{"formula": "c-elemental silicon", "case": "N-F pair (N_Si–Fᵢ), charge 0, C1 but nearly Cs symmetry", "xc": "HSE06 at r²SCAN's lattice", "defect bond length d_F-Si from a single-k-point calculation in the 64-site supercell [Å]": 1.616, "⟨d(N–Si)⟩ (defect N, 3 neighbors, 64-site cell, 1 k-point) [Å]": 1.828}